Computed values

SrNiRuGe2 in I-4m2, +3% biaxial strain parallel to (001), zero out-of-plane strain by hybrid DFT (HSE06) (remark: without LO-TO splitting) => highest zone-center phonon 257 cm-1
Sn3C in R-3m by DFT (r2SCAN) => volume 21.2 Å³/atom